formula, space group, system, method, remark, result
Y₅PtAu₄(1 0 1) surface, P4/mmm, film thickness 10.4 Å, HSE06, -, electron work function 3.53 eV
AgNi₂Pd₂Sn, Imm2, -, PET-OMat-S (machine-learned potential), -, frequency of the highest optical mode at Γ in the computed cell 311.5 cm^-1
Pd₃In, Pmmn, "Mg-for-In substitution, 1/8 substitution", HSE06, -, DOS near EF (about ±0.4 eV) 0.287 states/eV per atom
TaPdZn₂, P4/mmm, -, SevenNet-0 (machine-learned potential), doubtful: it relaxed to a cell whose proportions differ from the given one's by over 8%, stiffness matrix element C44 62.34 GPa; ν_VRH 0.408; isotropic aggregate VP 4.345 km/s; polycrystalline shear wave velocity 1.710 km/s; Debye characteristic temperature from elastic data 231.9 K
RhAuIn₄(1 0 1) surface, P4/mmm, film thickness 11.1 Å, r2SCAN+SOC, doubtful: it includes the strain energy of another functional's geometry, surface energy γ 0.83 J/m^2
α-CuI₂O₆, -, "F-for-O substitution (site 3 of 6), 1/24 substitution", PBEsol, -, substitution energy -0.90 eV
Ag₂CdSnSe₄, Pm, "Zn-for-Cd substitution, 1/4 substitution", r²SCAN, -, computed ε(lowest unoccupied) − ε(highest occupied) 0.019 eV
Rh₃Cu(112̄0) surface, R3̄m, film thickness 13.3 Å, vdW-DF-C09, -, computed Eg 0.00 eV
BaSrZn₂Sn₂(112̄0) surface, P3̄m1, film thickness 4.6 Å, HSE06, -, computed Eg 0.75 eV
FePd₃, I4/mmm, -, MEAM (force field), without LO-TO splitting, highest-frequency Γ mode without LO–TO splitting 195 cm^-1
TiSiGe(0 0 1) surface, P2/c, film thickness 4.2 Å, r²SCAN, -, surface energy γ 1.71 J/m^2
In₄Se₃S, -, "As-for-Se substitution (site 3 of 3) in a sheet, 1/12 substitution", PBEsol, doubtful, EA 5.56 eV
CsK₂Sb, Fm3̄m, "Ra-for-Cs substitution, 1/8 substitution", HSE06, doubtful, substitution energy 0.77 eV
Ag2Co2TeO6, C2/m, -, PBEsol+DMFT, -, computed Eg 1.41 eV
Y₂CI₂, P3̄m1, "nanosheet, 2 monolayers", r2SCAN+D3(BJ), -, hole eff. mass (directional harmonic avg.) 0.386 m_e
half-Heusler YbPtBi, -, "Pd-for-Pt substitution, 1/16 substitution", PET-OMat-S (machine-learned potential), -, substitution energy 0.35 eV
LiF₂H, P6₃/mmc, "neutral F-site vacancy, 32-atom supercell", mTASK, -, net spin magnetisation per cell 1 μB; max. atomic spin moment ms 0.384 μB
V₆RuPd, Pm3̄, "neutral Pd-site vacancy, 32-atom supercell", PBEsol, -, DOS near EF (about ±0.4 eV) 1.052 states/eV per atom
CoVO4, C2/m, "Sn substituting for V, 1 in 6", r2SCAN+rVV10, "doubtful: the run may have ended in a false, metastable or unconverged electronic or spin state", net spin magnetisation per cell 5 μB; max. atomic spin moment ms 2.096 μB
Mo₂SSe₂Te, R3m, "As-for-Se substitution (site 2 of 2), 1/8 substitution", HSE06, -, computed ε(lowest unoccupied) − ε(highest occupied) 0.000 eV
Gd2CCl, R-3m, "(11-20) surface, 7.3 Å film", PBEsol, -, net spin moment 3.67 μ_B/atom
TaW₅Mo₆, Immm, "neutral W-site vacancy (site 1 of 3), 24-atom supercell", r²SCAN, -, average displacement of first-nearest-neighbor atoms away from the defect site -0.013 Å; maximum host-atom displacement 0.020 Å
Ti₂Ni₂Al, P4/mbm, -, EAM (force field), without LO-TO splitting, highest-frequency Γ mode without LO–TO splitting 320 cm^-1
HfSi2, P6222, "(11-20) surface, 10.6 Å film", PBEsol, -, DOS near EF (about ±0.2 eV) 0.521 states/eV per atom
Sc₂CuAg₃, P4mm, -, r²SCAN, -, average volume per atom 17.7 A^3/atom
Zn2CrAl3O8, R-3m, -, r²SCAN, -, unit-cell edge length a 5.727 Å; cell length c 14.25 Å
Fe₃Co(1 0 0) surface, P4/nmm, film thickness 7.0 Å, PBEsol, -, surface energy γ 3.01 J/m^2
double perovskite Pb₂CoTeO₆, C2/m, "neutral Pb-site vacancy, 30-atom supercell, elemental reference states", r2SCAN+rVV10, -, energy of formation 3.55 eV
Sc3InGaN5, Imm2, "Ge substituting for In, 1 in 5", PBEsol, -, computed width of the largest electronic gap close to EF 0.901 eV; computed ε(lowest unoccupied) − ε(highest occupied) 0.000 eV
Sr₂AgGa₄Ge₃, C222, "Al-for-Ge substitution (4-fold site), 1/9 substitution", r²SCAN, -, substitution energy -0.34 eV
AlB2-type ZrB2, P6/mmm, "Ru substituting for Zr, 1 in 8", r²SCAN, -, DOS near EF (about ±0.4 eV) 0.227 states/eV per atom
FeCo₂Ga₄, I4/mmm, "neutral Co-on-Fe antisite, 28-atom supercell", r²SCAN, doubtful, average displacement of first-nearest-neighbor atoms away from the defect site -0.002 Å; maximum host-atom displacement 0.022 Å